non-crystalline In–Ga–Zn oxide with [In]:[Ga]:[Zn] = 3:1:1, 42 In atoms, melt-quench model no. 6, without defects by HSE06 on r²SCAN geometries (remark: such values missed their lab check, which had only other elements; a learned potential made the glass) -> ¹¹⁵In C_Q magnitude averaged over all sites 216 MHz, mean absolute value of C_Q (e²qQ/h) for ¹¹⁵In in the 18 InO5 polyhedra 247 MHz, mean absolute value of C_Q (e²qQ/h) for ¹¹⁵In in the 23 InO6 polyhedra 189 MHz
non-crystalline In–Ga–Zn oxide with [In]:[Ga]:[Zn] = 5:1:6, 30 In atoms, melt-quench model no. 6, without defects by r²SCAN (remark: such values missed their lab check, which had only other elements; a learned potential made the glass) -> ¹¹⁵In C_Q magnitude averaged over all sites 192 MHz, mean absolute value of C_Q (e²qQ/h) for ¹¹⁵In in the 17 InO5 polyhedra 210 MHz, mean absolute value of C_Q (e²qQ/h) for ¹¹⁵In in the 13 InO6 polyhedra 168 MHz
non-crystalline In–Ga–Zn oxide with [In]:[Ga]:[Zn] = 2:1:3, 24 In atoms, melt-quench model no. 6, without defects by HSE06 on r²SCAN geometries (remark: such values missed their lab check, which had only other elements; a learned potential made the glass) -> ¹¹⁵In C_Q magnitude averaged over all sites 215 MHz, mean absolute value of C_Q (e²qQ/h) for ¹¹⁵In in the 7 InO5 polyhedra 236 MHz, mean absolute value of C_Q (e²qQ/h) for ¹¹⁵In in the 16 InO6 polyhedra 196 MHz
amorphous In-Ga oxide (In:Ga = 3:1), 54 In atoms, defect-free, quenched sample 5 by r²SCAN (remark: such values missed their lab check, which had only other elements; a learned potential made the glass) -> ¹¹⁵In C_Q magnitude averaged over all sites 194 MHz, mean absolute value of C_Q (e²qQ/h) for ¹¹⁵In in the 16 InO5 polyhedra 213 MHz, mean absolute value of C_Q (e²qQ/h) for ¹¹⁵In in the 34 InO6 polyhedra 186 MHz, mean absolute value of C_Q (e²qQ/h) for ¹¹⁵In in the 3 InO7 polyhedra 148 MHz